Simulation summary

[r2SCAN shifted to the HSE06 gap] KCa3SbO6 (R-3c): refractive index at 589 nm (across c) = 1.87, refractive index at 589 nm (along c) = 1.84
[r2SCAN+rVV10 shifted to the HSE06 gap] Cs3TlSe3 (C2/m): refractive index at 589 nm (at 37° from a) = 2.19, refractive index at 589 nm (along b) = 2.38, refractive index at 589 nm (at 50° from c) = 2.40